Simulation summary

Formula & System & Functional & Remark & RMS deviation of per-atom initial-state N 1s shifts from their mean [eV] \\
\hline
amorphous HfO2 between TaN(001) electrodes with 4.8 more O per nm² & mean line of the regular N atoms inside the electrode in a stack & PBEsol on r²SCAN geometries & one small model of the interface; the stack has a lower, rebuilt form & 0.13 \\